DFT results

Crystal & Symmetry & System & Method & Remark & Adsorption energy of H less that of S by RPBE [eV] \\
\hline
CaPd2Si2 & I4/mmm & - & RPBE & +0.82 eV on another face & 1.64 \\
Hf2ZnN & P6_3/mmc & slab: large & RPBE & +2.12 eV on another face & 1.81 \\
half-Heusler MgCuSn & - & - & RPBE & +1.11 eV on another face & 1.59 \\
Ca2MgCu2 & C2/c & - & RPBE & +2.23 eV on another face & 1.88 \\